First-principles data

compound & symmetry & system & method & remark & energy of substitution [eV] \\
\hline
strontium magnesium germanide (SrMg$_6$Ge$_2$) & P4/mmm & bismuth substitutional on germanium, substituted fraction x = 1/8 & BEEF-vdW & - & 0.3 \\
GeLa$_2$MgO$_6$ & R-3 & tantalum substitutional on lanthanum, substituted fraction x = 1/6 & DFT-HSE06 & - & 4.5 \\
SrVNiAs2 & I-4m2 & Cu substituting for Ni, 1 in 5 & DFT-PBEsol & - & 0.5 \\
intermetallic Ti$_2$TaMn & P4/mmm & zirconium substitutional on titanium, substituted fraction x = 1/16 & DFT-r2SCAN & - & 0.6 \\
Cd$_4$STe$_5$Zn$_2$ & P1 & gallium substitutional on zinc (site 1 of 2), substituted fraction x = 1/6 & DFT-HSE06 & - & 1.3 \\
hafnium ruthenium germanide (Hf$_4$Ru$_7$Ge$_6$) & Im-3m & yttrium substitutional on hafnium, substituted fraction x = 1/8 & DFT-HSE06 & - & 0.2 \\
Sc5Se4 & I4/m & Te substituting for Se, 1 in 12 & DFT-PBEsol & - & 0.9 \\
cubic inverse perovskite Ca$_3$GeO & - & phosphorus substitutional on oxygen, substituted fraction x = 1/8 & SCAN & doubtful: it includes the strain energy of another functional's geometry & 6.5 \\
AlAs$_2$In$_3$Sb$_2$ & Cm & germanium substitutional on antimony (site 1 of 4), substituted fraction x = 1/8 & DFT-HSE06 & doubtful: it includes the strain energy of another functional's geometry & 1.1 \\
cadmium mercury zinc selenide (Cd$_2$HgZn$_3$Se$_6$) & Cm & sulfur substitutional on selenium (next to 1 Cd, 2 Hg and 1 Zn), substituted fraction x = 1/18 & PET-OMat-S (machine-learned potential) & - & 0.0 \\
Sc3ZrN4 & Cmmm & O substituting for N (next to 4 Sc and 2 Zr), 1 in 16 & DFT-PBEsol & - & -2.1 \\
barium lanthanum tantalum oxide (Ba$_2$LaTaO$_6$) & R-3 & rhenium substitutional on tantalum, substituted fraction x = 1/4 & SevenNet-0 (machine-learned potential) & - & 5.3 \\
D019 Fe$_3$Ga & P6$_3$/mmc & silicon substitutional on iron, substituted fraction x = 1/18 & DFT-PBEsol & - & -0.5 \\
Ta5Al3 & Fmmm & Sc substituting for Ta (14-fold site), 1 in 20 & PET-OMat-S (machine-learned potential) & - & 0.4 \\
Al$_2$AsGaSb$_2$ & I-4m2 & tin substitutional on gallium, substituted fraction x = 1/5 & SCAN+rVV10 & doubtful: it includes the strain energy of another functional's geometry & 1.3 \\
stannite-type CZGSe & - & ruthenium substitutional on copper, substituted fraction x = 1/8 & DFT-r2SCAN & - & 2.0 \\
Se$_3$TeTiZr & Pm & antimony substitutional on tellurium (next to 2 Ti and 1 Zr), substituted fraction x = 1/4 & rVV10 & - & 1.1 \\
intermetallic TiAgZn$_6$ & P4/mmm & gold substitutional on zinc (next to 2 Ag, 2 Ti and 8 Zn), substituted fraction x = 1/24 & r²SCAN+SOC & doubtful: it includes the strain energy of another functional's geometry & -0.5 \\
CdHg2Zn2S5 & R3m & Al substituting for Cd, 1 in 4 & DFT-HSE06 & - & -0.3 \\
CGe$_7$ & Pmm2 & aluminum substitutional on germanium (site 1 of 5), substituted fraction x = 1/56 & BEEF-vdW & doubtful: it includes the strain energy of another functional's geometry & 0.2 \\
HfCuSn & P31m & Au substituting for Cu, 1 in 9 & DFT-PBEsol & - & -0.1 \\
L12 Pd$_3$Ti & - & copper substitutional on titanium, substituted fraction x = 1/8 & PET-OMat-S (machine-learned potential) & - & 1.7 \\
hafnium tantalum niobium germanide (Hf$_2$TaNbGe$_2$) & Immm & zirconium substitutional on hafnium, substituted fraction x = 1/10 & r²SCAN+SOC & doubtful: it includes the strain energy of another functional's geometry & -0.3 \\
tungsten(VI) oxide (WO$_3$) & P2$_1$2$_1$2$_1$ & sulfur substitutional on oxygen (site 3 of 3), substituted fraction x = 1/24 & DFT-r2SCAN & - & 3.7 \\